First-principles data

When a Ga atom (bonded to 4 O; 3.50 Å from the defect) at interstitial H (charge -1; as H on metal; nearest metals Ga at 1.6 Å, Ga at 3.3 Å, Ga at 3.4 Å, Ga at 3.5 Å and Ga at 3.5 Å) in amorphous Ga-Zn oxide (Ga:Zn = 2:1) is calculated with DFT-r2SCAN (remark: not checked against measurements; a learned potential made the glass; usually not the lowest form at this charge; without the cell's charged background, about 0.2 eV higher per unit of positive charge; with the core hole its sign may differ), the initial-state Ga 1s core-level binding energy shift relative to the Ga average in the defect-free film is -0.41 eV and the initial-state ΔBE(Ga 1s) vs. the same atom without the defect is 0.09 eV.
We ran DFT-r2SCAN on a Ga atom (bonded to 4 O; 3.96 Å from the defect) at two interstitial H from a split H2 (charge 0; as one H on metal and a hydroxyl; the metals nearest to either H are In at 1.8 Å, Ga at 2.3 Å, In at 2.7 Å, In at 2.7 Å and In at 2.8 Å) in amorphous In-Ga oxide (In:Ga = 1:1) (remark: not checked against measurements; a learned potential made the glass; with the core hole its sign may differ) and found that its initial-state Ga 1s core-level binding energy shift relative to the Ga average in the defect-free film is -0.61 eV and its initial-state ΔBE(Ga 1s) vs. the same atom without the defect is -0.21 eV.
We ran DFT-r2SCAN on a Ga atom (bonded to 4 O; to 5 O without the defect; 2.46 Å from the defect) at an O vacancy holding one H (charge +1; as H on metal; the missing O was bonded to 1 In and 2 Ga; nearest metals Ga at 1.9 Å, Ga at 2.5 Å, In at 2.6 Å, In at 2.9 Å and Ga at 3.6 Å) in amorphous In-Ga oxide (In:Ga = 2:1) (remark: not checked against measurements; a learned potential made the glass; without the cell's charged background, about 0.2 eV higher per unit of positive charge; with the core hole its sign may differ) and found that its initial-state Ga 1s core-level binding energy shift relative to the Ga average in the defect-free film is 0.12 eV and its initial-state ΔBE(Ga 1s) vs. the same atom without the defect is 0.14 eV.
We ran DFT-r2SCAN on a Ga atom (bonded to 4 O; 3.73 Å from the defect) at an O vacancy with one H 3.0 Å away (charge -1; as H on metal; the missing O was bonded to 3 Ga; the metals nearest to the vacant site are Ga at 1.5 Å, Ga at 1.8 Å, Ga at 2.3 Å, Ga at 3.2 Å and Ga at 3.5 Å) in amorphous Ga2O3 (a-Ga2O3) (remark: not checked against measurements; a learned potential made the glass; metals trap two of the electrons; without the cell's charged background, about 0.2 eV higher per unit of positive charge; with the core hole its sign may differ) and found that its initial-state Ga 1s core-level binding energy shift relative to the Ga average in the defect-free film is 0.19 eV and its initial-state ΔBE(Ga 1s) vs. the same atom without the defect is 0.05 eV.
When a Ga atom (with a share of the trapped electrons; neighbours O at 1.84, 1.91 and 1.96 Å; nearest metal Ga at 2.54 Å; 3.81 Å from the defect) at an O vacancy holding one H (charge -1; as H on metal; the missing O was bonded to 2 In and 2 Ga; nearest metals Ga at 1.7 Å, Ga at 1.9 Å, In at 2.9 Å, In at 3.4 Å and In at 3.4 Å) in amorphous oxide with a metal composition of In:Ga:Zn = 3:2:1 is calculated with DFT-r2SCAN (remark: not checked against measurements; a learned potential made the glass; it may ionize in a larger cell; metals trap two of the electrons, and in HSE06 such forms are almost never as stable as charge +1; includes a lasting rearrangement of the glass; without the cell's charged background, about 0.2 eV higher per unit of positive charge; with the core hole its sign may differ), the initial-state Ga 1s core-level binding energy shift relative to the Ga average in the defect-free film is 0.12 eV and the initial-state ΔBE(Ga 1s) vs. the same atom without the defect is -0.14 eV.
We ran DFT-r2SCAN on a Ga atom (bonded to 4 O; to 5 O without the defect; 1.65 Å from the defect) at an O vacancy (charge 0; the missing O was bonded to 3 Ga; nearest metals Ga at 1.6 Å, Ga at 1.7 Å, Ga at 2.1 Å, Zn at 2.8 Å and Ga at 3.0 Å) in a-Ga-Zn-O (cation ratio Ga:Zn = 5:1) (remark: not checked against measurements; a learned potential made the glass; with the core hole its sign may differ) and found that its initial-state Ga 1s core-level binding energy shift relative to the Ga average in the defect-free film is 0.00 eV and its initial-state ΔBE(Ga 1s) vs. the same atom without the defect is 0.25 eV.
We ran DFT-r2SCAN on a Ga atom (bonded to 5 O; to 4 O without the defect; 3.60 Å from the defect) at an O vacancy with one H 2.8 Å away (charge -1; as H on metal; the missing O was bonded to 3 In; the metals nearest to the vacant site are In at 1.6 Å, In at 1.8 Å, In at 2.3 Å, In at 3.2 Å and Ga at 3.6 Å) in amorphous In-Ga-Zn oxide (In:Ga:Zn = 3:1:1) (remark: not checked against measurements; a learned potential made the glass; it may ionize in a larger cell; metals trap two of the electrons, and in HSE06 such forms are almost never as stable as charge +1; without the cell's charged background, about 0.2 eV higher per unit of positive charge; with the core hole its sign may differ) and found that its initial-state Ga 1s core-level binding energy shift relative to the Ga average in the defect-free film is -0.18 eV and its initial-state ΔBE(Ga 1s) vs. the same atom without the defect is 0.04 eV.
We ran DFT-r2SCAN on a Ga atom (bonded to 4 O; 3.49 Å from the defect) at an O vacancy holding one H (charge -1; as H on metal; the missing O was bonded to 1 In, 1 Ga and 1 Zn; nearest metals Ga at 1.7 Å, In at 2.0 Å, Zn at 2.2 Å, Ga at 3.2 Å and Ga at 3.7 Å) in amorphous oxide with a metal composition of In:Ga:Zn = 1:4:1 (remark: not checked against measurements; a learned potential made the glass; metals trap two of the electrons, and in HSE06 such forms are almost never as stable as charge +1; without the cell's charged background, about 0.2 eV higher per unit of positive charge; with the core hole its sign may differ) and found that its initial-state Ga 1s core-level binding energy shift relative to the Ga average in the defect-free film is 0.18 eV and its initial-state ΔBE(Ga 1s) vs. the same atom without the defect is 0.13 eV.
When a Ga atom (bonded to 4 O; 2.94 Å from the defect) at interstitial H (charge -1; as H on metal; nearest metals Zn at 1.6 Å, Zn at 1.8 Å, Zn at 2.6 Å, Ga at 2.9 Å and Ga at 3.4 Å) in amorphous oxide with a metal composition of In:Ga:Zn = 1:3:6 is calculated with DFT-r2SCAN (remark: not checked against measurements; a learned potential made the glass; usually not the lowest form at this charge; includes a lasting rearrangement of the glass; without the cell's charged background, about 0.2 eV higher per unit of positive charge; with the core hole its sign may differ), the initial-state Ga 1s core-level binding energy shift relative to the Ga average in the defect-free film is -0.56 eV and the initial-state ΔBE(Ga 1s) vs. the same atom without the defect is -0.47 eV.
When a Ga atom (bonded to 4 O; 3.48 Å from the defect) at an O vacancy with one H 2.8 Å away (charge -1; as H on metal; the missing O was bonded to 3 Ga; the metals nearest to the vacant site are Ga at 1.5 Å, Ga at 1.6 Å, Ga at 2.5 Å, Zn at 3.3 Å and Zn at 3.7 Å) in a-Ga-Zn-O (cation ratio Ga:Zn = 1:2) is calculated with DFT-r2SCAN (remark: not checked against measurements; a learned potential made the glass; metals trap two of the electrons, and in HSE06 such forms are almost never as stable as charge +1; without the cell's charged background, about 0.2 eV higher per unit of positive charge; with the core hole its sign may differ), the initial-state Ga 1s core-level binding energy shift relative to the Ga average in the defect-free film is 0.06 eV and the initial-state ΔBE(Ga 1s) vs. the same atom without the defect is 0.05 eV.
We ran DFT-r2SCAN on a Ga atom (bonded to 4 O; 2.37 Å from the defect) at an O vacancy (charge +2; the missing O was bonded to 3 Ga; nearest metals Ga at 1.9 Å, Ga at 2.1 Å, Ga at 2.4 Å, Ga at 3.1 Å and In at 3.3 Å) in a-In-Ga-O (cation ratio In:Ga = 1:2) (remark: not checked against measurements; a learned potential made the glass; without the cell's charged background, about 0.2 eV higher per unit of positive charge; with the core hole its sign may differ) and found that its initial-state Ga 1s core-level binding energy shift relative to the Ga average in the defect-free film is 0.58 eV and its initial-state ΔBE(Ga 1s) vs. the same atom without the defect is 0.32 eV.
When a Ga atom (bonded to 4 O; 2.84 Å from the defect) at an O vacancy holding one H (charge +1; as H on metal; the missing O was bonded to 2 Ga and 1 Zn; nearest metals Ga at 1.6 Å, Zn at 2.6 Å, Ga at 2.7 Å, Ga at 2.9 Å and Ga at 3.1 Å) in amorphous oxide with a metal composition of In:Ga:Zn = 1:2:1 is calculated with DFT-r2SCAN (remark: not checked against measurements; a learned potential made the glass; without the cell's charged background, about 0.2 eV higher per unit of positive charge; with the core hole its sign may differ), the initial-state Ga 1s core-level binding energy shift relative to the Ga average in the defect-free film is 0.27 eV and the initial-state ΔBE(Ga 1s) vs. the same atom without the defect is 0.20 eV.
We ran DFT-r2SCAN on a Ga atom (bonded to 4 O; 3.80 Å from the defect) at an O vacancy holding two H (charge +2; as one H on metal and a hydroxyl; the missing O was bonded to 2 Ga and 1 Zn; nearest metals Ga at 1.8 Å, Zn at 2.2 Å, Ga at 2.9 Å, Zn at 3.1 Å and Ga at 3.2 Å) in a-Ga-Zn-O (cation ratio Ga:Zn = 1:1) (remark: not checked against measurements; a learned potential made the glass; without the cell's charged background, about 0.2 eV higher per unit of positive charge; with the core hole its sign may differ) and found that its initial-state Ga 1s core-level binding energy shift relative to the Ga average in the defect-free film is -0.19 eV and its initial-state ΔBE(Ga 1s) vs. the same atom without the defect is 0.03 eV.
We ran DFT-r2SCAN on a Ga atom (bonded to 4 O; 3.06 Å from the defect) at an O vacancy holding one H (charge -1; as H on metal; the missing O was bonded to 1 In and 2 Ga; nearest metals Ga at 1.7 Å, In at 1.8 Å, Ga at 2.2 Å, Ga at 3.2 Å and Ga at 3.3 Å) in amorphous In-Ga oxide (In:Ga = 1:5) (remark: not checked against measurements; a learned potential made the glass; metals trap two of the electrons, and in HSE06 such forms are almost never as stable as charge +1; without the cell's charged background, about 0.2 eV higher per unit of positive charge; with the core hole its sign may differ) and found that its initial-state Ga 1s core-level binding energy shift relative to the Ga average in the defect-free film is 0.16 eV and its initial-state ΔBE(Ga 1s) vs. the same atom without the defect is 0.03 eV.
When a Ga atom (bonded to 4 O; to 5 O without the defect; 2.38 Å from the defect) at an O vacancy (charge +2; the missing O was bonded to 1 In, 2 Ga and 1 Zn; nearest metals In at 2.1 Å, Zn at 2.3 Å, Ga at 2.4 Å, Ga at 2.4 Å and In at 2.8 Å) in amorphous In-Ga-Zn oxide (In:Ga:Zn = 1:3:2) is calculated with DFT-r2SCAN (remark: not checked against measurements; a learned potential made the glass; without the cell's charged background, about 0.2 eV higher per unit of positive charge; with the core hole its sign may differ), the initial-state Ga 1s core-level binding energy shift relative to the Ga average in the defect-free film is 0.23 eV and the initial-state ΔBE(Ga 1s) vs. the same atom without the defect is 0.29 eV.